According to LAK, Rb2AgBr7 (space group I4/mmm) has an E_f of -1.06 eV/atom. At the PBEsol level, LiH2OCl (space group Pmma) shows an E_f of -1.43 eV/atom. Experimentally, LiH2OCl (tetragonal) has a formation enthalpy of -712.3 kJ/mol, or -1.476 eV/atom (298 K). At the r2SCAN level, Ir3Co4Ag (space group Cm) shows an E_f of 0.16 eV/atom. According to rev-vdW-DF2, ZrI2 (space group P-3m1) has an E_f of -1.10 eV/atom. Experiment gives ZrI2 (phase not stated) a formation enthalpy of -62 kcal/mol (298 K).